First-principles data

With PBEsol on rescaled r2SCAN geometries, we obtain for a self-supporting film (orientation (111), thickness 1.24 nm) of Cu (copper) in Fm$\bar{3}$m (6 atomic layers, with 9 F atoms/nm² adsorbed in an ordered layer on the top face) a N(E$_F$) per atom of the conductor of 0.314 states/(eV atom).
With RPBE on rescaled r2SCAN geometries, we obtain for an unsupported nanowire of diameter 0.59 nm with its axis along [111], made of Al (aluminum) in Fm$\bar{3}$m (12 atoms per repeat) (remark: partly reconstructed from the ideal cut) a broadened density of states at the Fermi level (E$_F$ in the band gap) of 0.0070 states/(eV atom).
Calculations on a self-supporting film (orientation (11$\bar{2}$0), thickness 0.32 nm) of Pd$_2$Si (palladium silicide) in P$\bar{6}$2m (5 atomic layers, unlike faces with the top one Pd-terminated and cut 0.44 Å above the next Pd layer) with r2SCAN yield a N(E$_F$) of 0.446 states/(eV atom).
Calculations on random substitution of silicon by ruthenium in RuSi (ruthenium monosilicide) in Pm$\bar{3}$m (2.8 per 100 lattice sites, or 6% of the Si sites) with LDA on PBEsol geometries yield a N(E$_F$) of 0.26 states/(eV atom).